DFT results

Calculations on cubic Pt32F in P-43m (no spin) with r2SCAN meta-GGA yield a formation energy per atom of 0.07 eV per atom.
With r2SCAN meta-GGA, we obtain for orthorhombic Ta4NbV3 in Pmmm a formation energy per atom of 0.00 eV per atom.
With r2SCAN meta-GGA, we obtain for orthorhombic CdIn2GeN4 in Pmn2_1 a formation energy per atom of -0.11 eV per atom.